Relaxed structures from a DFT study of these cases:
- As on Ga's site with added H near the interface of Al2O3 on cation-terminated In0.5Ga0.5As(001)
- As on Ga's site near the interface of Al2O3 on cation-terminated In0.5Ga0.5As(001)

They can include metastable forms and reference structures, such as a clean host or a free molecule. Learned potentials proposed many of the starting structures, and made any amorphous part.

A periodic cell (Al58As49Ga27H3In28O98, net moment 1 μB), relaxed in r2SCAN:
263
Lattice="11.849 0 0 0 11.7451 0 0.4268 0.5867 31.418" pbc="T T T"
In 6.535 5.639 0.009
In 0.482 0.123 0.063
Ga 9.114 3.138 0.081
O 7.936 10.643 0.108
Ga 2.678 3.324 0.227
In 11.46 6.629 0.266
In 6.18 0.091 0.437
Ga 9.007 9.306 0.836
Ga 2.937 9.187 0.858
As 4.399 4.755 1.511
As 10.291 4.706 1.615
As 7.674 1.836 1.664
As 7.544 7.507 1.702
As 1.722 1.685 1.822
As 1.575 7.488 1.832
As 10.578 10.799 1.896
As 4.475 10.652 1.97
In 0.086 3.243 3.106
In 5.943 3.294 3.078
Ga 8.903 6.074 3.146
Ga 9.046 0.386 3.225
Ga 3.135 6.103 3.189
In 6.021 8.984 3.273
In 0.123 9.142 3.33
Ga 3.091 0.373 3.364
As 1.716 4.66 4.636
As 7.53 4.709 4.643
As 10.307 7.515 4.574
As 7.648 10.567 4.629
As 4.51 1.822 4.736
As 10.319 1.893 4.703
As 4.354 7.626 4.732
As 1.77 10.604 4.752
Ga 8.92 8.969 6.016
In 0.125 0.417 6.09
Ga 8.946 3.345 6.126
In 0.132 6.176 6.112
In 6.095 0.288 6.179
Ga 3.067 3.242 6.16
In 5.988 6.169 6.173
Ga 3.062 9.127 6.24
H 11.662 9.258 6.369
As 10.732 10.141 7.206
As 7.629 1.9 7.623
As 4.415 4.687 7.646
As 10.353 4.743 7.611
As 7.589 7.653 7.631
As 1.695 1.794 7.652
As 1.717 7.603 7.67
As 4.467 10.59 7.667
Ga 3.063 0.305 9.097
As 9.028 0.433 9.087
In 11.926 3.265 9.103
Ga 3.079 6.146 9.1
Ga 8.985 6.192 9.078
In 5.997 3.26 9.15
In 11.968 9.008 9.218
In 6.05 9.138 9.175
As 4.415 1.755 10.591
As 10.313 1.852 10.643
As 1.675 4.732 10.581
As 7.606 4.765 10.577
As 4.418 7.617 10.583
As 10.311 7.589 10.638
As 1.659 10.607 10.571
As 7.67 10.554 10.672
Ga 3.022 3.243 12.012
Ga 2.997 9.073 11.992
In 6.049 0.307 12.06
In 11.881 0.26 12.089
Ga 8.938 3.326 12.085
In 11.935 6.149 12.125
In 6.023 6.194 12.112
Ga 8.906 9.004 12.115
As 4.38 10.529 13.385
As 1.621 1.838 13.481
As 7.611 1.842 13.521
As 4.4 4.672 13.504
As 10.286 10.487 13.529
As 10.35 4.678 13.611
As 1.657 7.675 13.57
As 7.634 7.566 13.672
Ga 3.04 0.293 14.752
Ga 8.984 0.321 14.911
Ga 3.043 6.143 14.947
In 5.968 9.163 14.927
In 5.947 3.212 15.039
In 11.925 3.228 15.137
Ga 8.997 6.064 15.146
In 11.793 9.01 15.097
As 1.596 10.723 16.225
As 4.472 1.479 16.34
As 7.452 10.792 16.322
As 4.484 7.582 16.401
As 10.36 1.596 16.523
As 1.763 4.734 16.503
As 7.623 4.535 16.58
As 10.372 7.457 16.723
Ga 2.892 9.078 17.421
Ga 8.752 9.14 17.515
Ga 3.064 2.93 17.635
In 6.408 6.468 17.808
In 0.422 0.498 18.039
Ga 8.867 2.832 18.029
O 1.521 8.026 18.162
In 6.077 0.412 18.29
In 0.489 6.212 18.321
O 7.37 8.189 18.4
O 1.616 2.144 18.59
O 7.85 1.501 18.941
O 4.339 3.351 18.945
H 9.65 3.711 19.04
O 2.809 10.05 19.098
O 8.747 10.191 19.137
O 3.375 6.041 19.515
O 4.335 0.722 19.604
Al 1.355 9.009 19.598
O 5.726 10.27 19.682
O 0.738 4.646 19.774
Al 4.586 4.859 19.789
O 6.076 5.853 19.801
Al 7.221 9.322 19.771
O 11.502 9.355 19.839
O 11.674 11.78 19.972
Al 1.161 2.977 20.076
Al 10.2 10.665 20.137
Al 4.044 10.808 20.151
O 11.807 6.982 20.483
Al 4.386 2.267 20.578
Al 8.027 1.49 20.757
O 11.478 2.522 20.821
O 6.288 2.222 20.905
Al 3.114 6.833 21.001
O 2.28 8.34 20.953
O 9.592 0.513 21.125
O 2.613 2.949 21.09
O 7.211 8.233 21.205
Al 0.478 5.534 21.26
Al 11.021 8.363 21.344
O 4.768 4.044 21.377
Al 6.216 6.735 21.368
O 9.608 9.569 21.426
O 8.58 3.116 21.507
Al 11.441 0.869 21.645
O 3.212 10.634 21.807
Al 10.311 3.304 21.944
Al 6.726 3.709 21.913
O 7.359 11.938 21.922
O 2.144 5.68 22
O 4.568 6.947 21.991
O 4.32 1.218 22.174
O 10.977 4.926 22.239
O 1.27 0.939 22.39
Al 3.09 4.095 22.437
O 6.944 5.458 22.365
O 9.913 7.41 22.474
Al 8.512 8.573 22.503
O 0.356 9.072 22.526
Al 2.175 9.264 22.475
Al 6.001 1.106 22.609
Al 8.996 11.505 22.811
Al 2.893 12.12 22.822
O 10.88 11.461 23.044
O 11.032 2.329 23.246
O 6.532 2.715 23.364
Al 10.296 6.047 23.494
O 1.626 3.76 23.607
O 2.9 8.112 23.638
O 4.179 4.76 23.701
O 8.567 9.981 23.68
Al 1.066 2.073 23.794
Al 3.827 6.571 23.807
O 7.626 7.702 23.837
Al 11.825 10.24 23.824
O 8.848 1.187 23.946
Al 7.283 6.005 24.053
O 1.81 10.346 24.075
O 8.967 5.191 24.243
O 6.183 0.473 24.375
O 2.819 1.297 24.361
O 11.774 6.374 24.439
Al 7.343 1.791 24.605
Al 1.204 5.12 24.728
O 5.308 6.821 24.729
Al 10.333 1.68 24.89
Al 8.193 8.948 25.102
Al 2.42 8.992 25.101
O 12.113 1.458 25.232
Al 5.061 4.642 25.24
O 11.038 9.561 25.24
O 6.819 4.791 25.253
O 2.651 5.953 25.254
O 6.372 9.551 25.392
O 9.492 7.57 25.558
Al 8.556 4.147 25.708
Al 11.422 7.777 25.708
O 10.256 3.36 25.778
Al 6.096 11.231 25.847
Al 3.716 1.46 25.883
Al 5.415 8.166 25.893
O 4.653 3.02 25.965
O 7.846 2.528 26.072
O 1.264 8.32 26.218
O 3.747 8.762 26.219
O 9.768 0.5 26.258
O 1.056 4.307 26.307
O 4.591 11.8 26.541
O 8.607 9.704 26.701
Al 10.301 10.512 26.701
Al 0.762 1.049 26.838
O 4.553 5.357 26.9
Al 2.641 5.107 27.019
O 2.417 1.487 27.124
Al 11.438 3.666 27.085
O 11.159 6.566 27.051
Al 9.395 6.651 27.058
O 6.591 7.474 27.078
O 12.114 11.177 27.064
O 6.968 12.053 27.197
O 8.744 5.039 27.257
Al 8.481 1.276 27.357
Al 2.617 8.096 27.597
Al 4.879 3.66 27.735
O 11.572 2.069 27.866
O 1.937 6.452 27.985
Al 7.644 8.835 28.037
Al 5.618 6.33 28.121
O 3.125 3.808 28.206
O 10.836 9.451 28.209
Al 12.126 6.204 28.448
O 4.182 7.558 28.404
O 6.068 9.712 28.437
Al 5.437 12.099 28.35
O 4.937 2.088 28.468
O 8.82 2.656 28.543
O 6.287 4.611 28.472
O 8.879 7.463 28.469
Al 12.225 10.414 28.621
Al 8.031 4.213 28.718
O 11.763 4.493 28.683
O 1.973 9.523 28.691
Al 3.104 1.95 28.756
O 9.266 12.037 28.791
O 3.733 11.899 29.146
Al 10.578 1.407 29.221
Al 5.205 8.565 29.426
Al 10.008 8.475 29.46
O 8.447 9.498 29.527
O 6.201 7.114 29.735
O 11.446 7.184 29.677
O 11.767 11.771 29.723
Al 3.037 10.473 29.762
Al 8.104 11.163 29.773
O 6.548 12.029 29.819
O 1.742 2.132 29.916
Al 0.656 3.536 30.013
O 8.337 4.748 30.43
O 10.91 2.671 30.562
O 4.19 9.377 30.582
H 4.154 3.276 30.678
O 1.506 4.658 31.053
O 10.493 8.836 31.173
O 2.153 10.785 31.25

A periodic cell (Al58As49Ga27H3In28O98, net moment 1 μB), relaxed in r2SCAN:
263
Lattice="11.849 0 0 0 11.7451 0 0.4268 0.5867 31.418" pbc="T T T"
In 6.543 5.621 0.003
In 0.489 0.104 0.056
Ga 9.119 3.12 0.073
O 7.943 10.625 0.103
Ga 2.685 3.306 0.221
In 11.469 6.605 0.257
In 6.186 0.073 0.433
Ga 2.948 9.168 0.85
Ga 9.017 9.288 0.827
As 4.41 4.733 1.503
As 10.3 4.683 1.607
As 7.682 1.817 1.657
As 7.557 7.487 1.694
As 1.722 1.665 1.811
As 1.592 7.46 1.812
As 10.588 10.779 1.89
As 4.482 10.632 1.966
In 0.085 3.212 3.103
In 5.949 3.269 3.074
Ga 8.911 6.05 3.135
Ga 9.053 0.366 3.218
Ga 3.145 6.079 3.181
In 6.039 8.968 3.264
In 0.136 9.109 3.305
Ga 3.088 0.353 3.351
As 1.727 4.626 4.619
As 7.546 4.681 4.636
As 10.347 7.476 4.555
As 7.676 10.535 4.621
As 4.507 1.794 4.724
As 10.341 1.849 4.706
As 4.38 7.596 4.717
As 1.788 10.547 4.731
Ga 8.996 8.931 5.98
In 0.136 0.309 6.07
Ga 8.963 3.313 6.115
In 0.144 6.129 6.1
In 6.103 0.26 6.154
Ga 3.064 3.212 6.156
In 6.005 6.142 6.172
Ga 3.091 9.095 6.219
As 10.603 10.204 7.269
As 1.679 1.751 7.629
As 7.569 1.925 7.584
As 4.389 4.692 7.637
As 10.35 4.722 7.608
As 1.725 7.582 7.624
As 7.617 7.643 7.606
As 4.467 10.581 7.652
H 9.718 11.13 8.207
Ga 3.059 0.295 9.093
In 11.924 3.237 9.09
In 5.98 3.274 9.131
Ga 3.062 6.144 9.095
Ga 8.984 6.182 9.079
In 0.125 8.999 9.105
In 6.046 9.11 9.135
As 8.774 0.589 9.399
As 1.639 10.583 10.535
As 4.412 1.757 10.579
As 1.665 4.72 10.569
As 7.608 4.754 10.575
As 4.413 7.612 10.571
As 10.337 7.6 10.599
As 10.353 1.911 10.756
As 7.571 10.489 10.766
Ga 3.023 3.243 12.003
Ga 2.988 9.076 11.973
In 11.915 0.249 12.104
In 6.008 0.332 12.103
Ga 8.955 3.38 12.135
In 6.025 6.192 12.097
In 11.939 6.158 12.106
Ga 8.955 8.989 12.119
As 4.346 10.531 13.398
As 1.634 1.844 13.491
As 7.617 1.857 13.523
As 4.402 4.675 13.496
As 10.296 10.494 13.535
As 10.36 4.729 13.643
As 1.66 7.675 13.56
As 7.636 7.575 13.658
Ga 3.034 0.299 14.774
Ga 8.982 0.33 14.912
Ga 3.046 6.147 14.941
In 5.968 9.174 14.913
In 5.95 3.223 15.039
In 11.928 3.239 15.136
In 11.801 9.008 15.095
Ga 9.002 6.101 15.162
As 1.59 10.725 16.234
As 4.483 1.485 16.342
As 7.452 10.796 16.318
As 4.49 7.588 16.392
As 10.364 1.606 16.519
As 1.771 4.737 16.502
As 7.625 4.553 16.575
As 10.378 7.476 16.736
Ga 2.898 9.081 17.418
Ga 8.755 9.152 17.516
Ga 3.07 2.932 17.634
In 6.408 6.478 17.809
In 0.42 0.504 18.04
Ga 8.873 2.845 18.025
O 1.53 8.026 18.161
In 6.084 0.418 18.29
In 0.5 6.212 18.323
O 7.374 8.197 18.4
O 1.622 2.145 18.587
O 7.859 1.509 18.935
O 4.346 3.351 18.944
H 9.653 3.725 19.037
O 2.818 10.049 19.097
O 8.751 10.199 19.139
O 3.381 6.04 19.513
O 4.338 0.722 19.6
Al 1.363 9.011 19.596
O 5.733 10.274 19.683
O 0.747 4.644 19.773
Al 4.594 4.858 19.787
O 6.082 5.854 19.8
Al 7.227 9.327 19.774
O 11.508 9.353 19.836
O 11.682 11.777 19.974
Al 1.168 2.975 20.074
Al 10.208 10.664 20.137
Al 4.051 10.809 20.15
O 11.814 6.978 20.48
Al 4.393 2.266 20.575
Al 8.036 1.488 20.753
O 11.484 2.519 20.815
O 6.295 2.217 20.9
Al 3.121 6.832 20.999
O 2.286 8.337 20.95
O 9.6 0.511 21.124
O 2.62 2.946 21.087
O 7.217 8.232 21.204
Al 0.486 5.531 21.259
Al 11.028 8.359 21.341
O 4.777 4.041 21.373
Al 6.223 6.733 21.367
O 9.614 9.566 21.424
O 8.587 3.113 21.503
Al 11.447 0.868 21.646
O 3.219 10.63 21.806
Al 10.317 3.301 21.94
Al 6.732 3.704 21.91
O 7.366 11.932 21.915
O 2.152 5.677 21.999
O 4.574 6.944 21.989
O 4.327 1.214 22.169
O 10.984 4.922 22.236
O 1.278 0.935 22.386
Al 3.096 4.091 22.434
O 6.952 5.453 22.361
O 9.92 7.406 22.47
Al 8.519 8.568 22.5
O 0.363 9.067 22.523
Al 2.182 9.26 22.474
Al 6.008 1.1 22.603
Al 9.003 11.499 22.807
Al 2.901 12.117 22.816
O 10.886 11.456 23.043
O 11.039 2.32 23.238
O 6.539 2.708 23.359
Al 10.302 6.043 23.491
O 1.632 3.755 23.603
O 2.906 8.107 23.636
O 4.186 4.753 23.697
O 8.573 9.975 23.677
Al 1.076 2.067 23.791
Al 3.833 6.565 23.805
O 7.633 7.694 23.833
Al 11.831 10.233 23.821
O 8.854 1.18 23.941
Al 7.293 5.997 24.049
O 1.816 10.34 24.074
O 8.975 5.182 24.238
O 6.189 0.465 24.368
O 2.827 1.292 24.356
O 11.783 6.368 24.434
Al 7.349 1.784 24.6
Al 1.21 5.113 24.725
O 5.314 6.812 24.727
Al 10.34 1.669 24.884
Al 8.201 8.939 25.099
Al 2.427 8.986 25.099
O 12.12 1.449 25.226
Al 5.07 4.635 25.235
O 6.827 4.783 25.248
O 11.045 9.551 25.235
O 2.657 5.945 25.25
O 6.379 9.541 25.387
O 9.5 7.56 25.552
Al 8.564 4.137 25.702
Al 11.43 7.769 25.704
O 10.264 3.349 25.771
Al 6.103 11.221 25.84
Al 3.725 1.451 25.878
Al 5.423 8.157 25.891
O 4.662 3.011 25.958
O 7.853 2.519 26.067
O 1.271 8.311 26.215
O 3.755 8.754 26.215
O 1.063 4.297 26.302
O 9.775 12.234 26.251
O 4.599 11.79 26.533
O 8.616 9.693 26.697
Al 10.308 10.501 26.696
Al 0.771 1.037 26.831
O 4.561 5.346 26.894
Al 2.649 5.096 27.014
O 11.168 6.553 27.043
O 2.425 1.476 27.117
Al 11.446 3.652 27.079
Al 9.403 6.638 27.051
O 6.6 7.462 27.072
O 12.122 11.165 27.057
O 6.975 12.042 27.189
O 8.753 5.027 27.251
Al 8.489 1.265 27.352
Al 2.626 8.083 27.593
Al 4.888 3.649 27.728
O 11.579 2.056 27.859
O 1.946 6.439 27.98
Al 7.654 8.822 28.032
Al 5.627 6.318 28.115
O 3.134 3.796 28.199
O 10.845 9.436 28.201
Al 5.446 12.087 28.345
Al 12.134 6.189 28.44
O 4.192 7.545 28.397
O 6.079 9.699 28.431
O 4.945 2.076 28.461
O 8.824 2.643 28.536
O 6.295 4.599 28.465
O 8.888 7.45 28.463
Al 12.235 10.399 28.612
Al 8.038 4.199 28.712
O 11.771 4.479 28.677
O 1.983 9.511 28.685
Al 3.113 1.938 28.75
O 9.275 12.023 28.784
O 3.742 11.887 29.139
Al 10.59 1.389 29.215
Al 5.216 8.551 29.419
Al 10.018 8.46 29.454
O 8.458 9.484 29.521
O 6.21 7.101 29.73
O 11.454 7.168 29.669
O 11.776 11.755 29.715
Al 3.047 10.461 29.756
Al 8.113 11.149 29.768
O 6.557 12.015 29.813
O 1.748 2.117 29.907
Al 0.662 3.52 30.006
O 8.344 4.733 30.423
O 10.918 2.653 30.554
O 4.202 9.365 30.573
H 4.158 3.254 30.67
O 1.514 4.642 31.046
O 10.504 8.818 31.166
O 2.163 10.768 31.244

A periodic cell (Al58As49Ga27H3In28O98, charge +1), relaxed in r2SCAN:
263
Lattice="11.849 0 0 0 11.7451 0 0.4268 0.5867 31.418" pbc="T T T"
In 0.477 0.119 0.038
In 6.546 5.622 0.004
Ga 9.119 3.137 0.092
O 7.904 10.611 0.115
Ga 2.671 3.311 0.221
In 11.46 6.606 0.259
In 6.159 0.071 0.437
Ga 8.999 9.29 0.826
Ga 2.929 9.177 0.853
As 4.401 4.744 1.511
As 7.67 1.817 1.655
As 10.283 4.722 1.657
As 7.556 7.481 1.722
As 1.707 1.669 1.819
As 1.572 7.469 1.826
As 10.572 10.79 1.879
As 4.456 10.637 1.993
In 0.084 3.233 3.102
In 5.949 3.278 3.061
Ga 9.045 0.377 3.21
Ga 3.133 6.088 3.183
Ga 8.913 6.103 3.213
In 6.015 8.955 3.263
In 0.109 9.124 3.298
Ga 3.057 0.365 3.373
As 1.72 4.64 4.633
As 7.657 10.536 4.607
As 4.501 1.815 4.725
As 10.336 1.852 4.699
As 7.536 4.675 4.662
As 4.358 7.596 4.735
As 10.33 7.586 4.675
As 1.753 10.537 4.759
In 6.011 0.168 6.108
In 0.135 0.338 6.086
Ga 8.963 3.304 6.117
In 0.126 6.131 6.111
Ga 8.914 9.031 6.11
Ga 3.068 3.227 6.161
In 5.995 6.148 6.175
Ga 3.06 9.084 6.236
As 7.521 1.836 7.54
As 10.421 10.484 7.511
As 1.7 1.768 7.635
As 4.409 4.682 7.65
As 10.351 4.7 7.623
As 1.663 7.615 7.646
As 7.58 7.632 7.644
As 4.44 10.537 7.68
H 10.306 1.551 7.837
As 9.375 0.686 8.709
Ga 3.062 0.295 9.092
In 0.158 3.299 9.112
Ga 3.069 6.176 9.097
Ga 8.993 6.176 9.072
In 5.962 3.238 9.193
In 11.92 9.047 9.17
In 6.068 9.134 9.194
As 7.741 10.634 10.506
As 4.408 1.716 10.613
As 7.623 4.728 10.561
As 1.713 4.761 10.604
As 4.438 7.602 10.581
As 10.314 7.589 10.613
As 1.678 10.566 10.551
As 10.444 1.835 10.675
In 6.104 0.252 12.013
Ga 3.042 3.238 12.021
Ga 3.016 9.049 11.989
Ga 8.904 9.078 12.023
Ga 8.925 3.279 12.079
In 6.036 6.163 12.102
In 11.939 6.167 12.121
In 11.954 11.931 12.14
As 4.402 10.518 13.361
As 1.641 1.842 13.489
As 7.607 1.812 13.513
As 4.414 4.664 13.508
As 10.287 10.469 13.525
As 10.365 4.655 13.572
As 7.646 7.602 13.593
As 1.668 7.671 13.571
Ga 3.075 0.288 14.746
Ga 8.996 0.313 14.911
Ga 3.053 6.139 14.949
In 5.981 9.151 14.916
In 5.96 3.204 15.041
In 11.927 3.226 15.145
Ga 9.011 6.086 15.089
In 11.804 9.003 15.103
As 1.615 10.721 16.208
As 4.491 1.472 16.34
As 7.46 10.784 16.312
As 4.498 7.573 16.394
As 10.372 1.584 16.518
As 7.646 4.554 16.54
As 1.773 4.728 16.498
As 10.379 7.445 16.704
Ga 2.905 9.073 17.415
Ga 8.761 9.133 17.506
Ga 3.075 2.921 17.633
In 6.423 6.46 17.806
In 0.442 0.486 18.039
Ga 8.883 2.833 18.019
O 1.526 8.026 18.147
In 6.092 0.404 18.3
In 0.513 6.204 18.33
O 7.379 8.185 18.39
O 1.625 2.139 18.581
O 7.862 1.505 18.928
O 4.35 3.346 18.935
H 9.654 3.727 19.023
O 2.82 10.044 19.087
O 8.758 10.186 19.123
O 3.379 6.035 19.506
O 4.341 0.717 19.594
Al 1.364 9.004 19.591
O 5.74 10.271 19.67
O 0.748 4.635 19.769
Al 4.591 4.852 19.784
O 6.083 5.845 19.791
Al 7.235 9.316 19.766
O 11.51 9.347 19.828
O 11.684 11.772 19.964
Al 1.17 2.965 20.074
Al 10.208 10.658 20.132
Al 4.053 10.803 20.147
O 11.817 6.97 20.469
Al 4.397 2.259 20.576
Al 8.038 1.484 20.752
O 11.484 2.513 20.813
O 6.297 2.212 20.895
O 2.288 8.332 20.943
Al 3.122 6.826 20.995
O 9.601 0.502 21.117
O 2.624 2.94 21.084
O 7.218 8.225 21.196
Al 0.488 5.524 21.256
Al 11.027 8.352 21.335
O 4.777 4.035 21.369
Al 6.225 6.726 21.362
O 9.612 9.555 21.413
O 8.591 3.108 21.498
Al 11.448 0.862 21.643
O 3.219 10.625 21.798
Al 10.32 3.297 21.94
Al 6.735 3.699 21.907
O 7.368 11.931 21.916
O 2.153 5.672 21.994
O 4.577 6.938 21.983
O 4.33 1.205 22.167
O 10.987 4.918 22.234
O 1.278 0.931 22.385
Al 3.098 4.086 22.434
O 6.955 5.448 22.356
O 9.922 7.4 22.466
Al 8.52 8.563 22.496
O 0.363 9.062 22.516
Al 2.182 9.255 22.468
Al 6.01 1.095 22.608
Al 9.003 11.498 22.808
Al 2.9 12.111 22.817
O 10.886 11.45 23.037
O 11.039 2.317 23.238
O 6.543 2.705 23.357
Al 10.306 6.039 23.489
O 1.633 3.752 23.603
O 2.907 8.103 23.632
O 4.188 4.753 23.694
O 8.575 9.971 23.673
Al 1.075 2.064 23.791
Al 3.835 6.562 23.8
O 7.63 7.692 23.83
Al 11.832 10.229 23.816
O 8.854 1.178 23.947
Al 7.299 5.993 24.044
O 1.818 10.337 24.067
O 8.978 5.179 24.236
O 6.19 0.466 24.374
O 2.826 1.291 24.356
O 11.784 6.366 24.435
Al 7.349 1.785 24.605
Al 1.213 5.112 24.725
O 5.311 6.807 24.731
Al 10.341 1.672 24.887
Al 8.199 8.94 25.097
Al 2.428 8.984 25.096
O 12.119 1.453 25.23
Al 5.068 4.648 25.238
O 6.829 4.784 25.248
O 11.046 9.553 25.235
O 2.662 5.941 25.253
O 6.378 9.542 25.392
O 9.496 7.561 25.551
Al 8.564 4.138 25.703
Al 11.43 7.77 25.701
O 10.262 3.351 25.773
Al 6.098 11.223 25.845
Al 3.72 1.459 25.879
Al 5.421 8.156 25.89
O 4.656 3.022 25.964
O 7.851 2.519 26.077
O 1.271 8.313 26.213
O 3.754 8.755 26.217
O 9.774 0.492 26.261
O 1.062 4.303 26.306
O 4.594 11.798 26.541
O 8.614 9.694 26.698
Al 10.308 10.501 26.695
Al 0.764 1.045 26.837
O 4.563 5.354 26.906
Al 2.648 5.102 27.016
O 11.165 6.562 27.046
O 2.419 1.486 27.122
Al 11.444 3.662 27.079
Al 9.401 6.643 27.051
O 6.594 7.468 27.083
O 12.118 11.172 27.06
O 6.968 12.043 27.199
O 8.757 5.028 27.254
Al 8.484 1.261 27.352
Al 2.623 8.092 27.594
Al 4.887 3.657 27.733
O 11.577 2.069 27.869
O 1.945 6.447 27.984
Al 7.652 8.825 28.033
Al 5.624 6.324 28.124
O 3.131 3.806 28.21
O 10.841 9.445 28.21
Al 5.434 12.098 28.345
Al 12.133 6.201 28.44
O 4.188 7.556 28.408
O 4.941 2.086 28.47
O 8.857 2.646 28.546
O 6.302 4.602 28.475
O 8.885 7.451 28.466
O 6.083 9.707 28.45
Al 12.225 10.416 28.619
Al 8.048 4.202 28.714
O 11.767 4.492 28.681
O 1.973 9.521 28.691
Al 3.107 1.95 28.751
O 9.252 12.027 28.798
O 3.731 11.898 29.147
Al 10.546 1.428 29.209
Al 5.211 8.56 29.43
Al 10.012 8.464 29.456
O 8.454 9.483 29.53
O 6.202 7.105 29.746
O 11.452 7.173 29.676
O 11.753 11.778 29.716
Al 3.039 10.469 29.758
Al 8.088 11.145 29.77
O 6.538 12.024 29.823
O 1.75 2.135 29.923
Al 0.655 3.535 30.008
O 8.348 4.738 30.434
O 10.91 2.677 30.572
O 4.194 9.376 30.587
H 4.16 3.27 30.685
O 1.496 4.652 31.067
O 10.486 8.81 31.179
O 2.15 10.779 31.248
